According to r²SCAN+rVV10, InZnAsTe (R3m, no. 160) (at 300 K) has a frequency below which heat is carried (50%) of 33 cm-1 and a frequency below which heat is carried (90%) of 78 cm-1.

According to r2SCAN, Ni2Mn3 (P4/mmm, no. 123) (at 300 K) has a frequency below which heat is carried (50%) of 129 cm-1 and a frequency below which heat is carried (90%) of 196 cm-1.

At the r2SCAN level, NaScP2S6 (Fdd2) (at 300 K) shows a frequency below which heat is carried (50%) of 35 cm-1 and a frequency below which heat is carried (90%) of 96 cm-1.

According to r2SCAN, GaYTeO6 (P-31c, no. 163) (at 300 K) has a frequency below which heat is carried (50%) of 72 cm-1 and a frequency below which heat is carried (90%) of 170 cm-1.

At the r²SCAN+rVV10 level, InLaCa2Te4 (P2/m, no. 10) (at 300 K) shows a frequency below which heat is carried (50%) of 38 cm-1 and a frequency below which heat is carried (90%) of 78 cm-1.

According to r²SCAN+rVV10, Ba2SrCaS4 (P2/m) (at 600 K) has a frequency below which heat is carried (50%) of 40 cm-1 and a frequency below which heat is carried (90%) of 104 cm-1.

At the r2SCAN level, Pb2CdMgRb4 (C2/m, no. 12) (at 300 K) shows a frequency below which heat is carried (50%) of 21 cm-1 and a frequency below which heat is carried (90%) of 51 cm-1.

At the r2SCAN level, BiCaO3 (R3, no. 146) (at 600 K) shows a frequency below which heat is carried (50%) of 42 cm-1 and a frequency below which heat is carried (90%) of 159 cm-1.